Pd2NiSn4 [R-3m], +3% uniaxial strain along [1-100] by HSE -> theoretical bandgap energy 0.00 eV
SbTeSe4 [C2/c, monoclinic], +1.5% (001) biaxial strain, out-of-plane dimension fixed by r2SCAN+D3(BJ) -> theoretical bandgap energy 0.00 eV
Pb3MgS4 [Cmmm, orthorhombic] by GGA-PBEsol (remark: doubtful: the gap is so narrow that the bands may be crossed or inverted) -> theoretical bandgap energy 0.12 eV
Nb3WMo3 [Fmm2, orthorhombic], under uniaxial strain of -2.25% in the [010] direction, other dimensions fixed by r²SCAN -> theoretical bandgap energy 0.00 eV
ordered CdSe0.5Te0.5 [P3m1, trigonal] by HSE -> theoretical bandgap energy 1.04 eV
ordered Mg0.5Cd0.5S0.875Se0.125 [P3m1, trigonal], constrained to the Mg4Zn4S7Se lattice by HSE -> theoretical bandgap energy 3.16 eV
La2Ir3NiP4 [P-4m2, tetragonal] by HSE -> theoretical bandgap energy 0.00 eV
TiRhCoTl [I-4m2] by HISS -> theoretical bandgap energy 0.00 eV